1. ordered RhAl0.125Ga0.875 in R3: DFT-r2SCAN alloy formation enthalpy from the P213 parent compounds RhAl and RhGa 0.206 meV atom⁻¹
2. ordered RhAl0.625Ga0.375 in P1: DFT-HSE06 (remark: doubtful: it includes the strain energy of another functional's geometry) alloy formation enthalpy from the P213 parent compounds RhAl and RhGa -0.471 meV atom⁻¹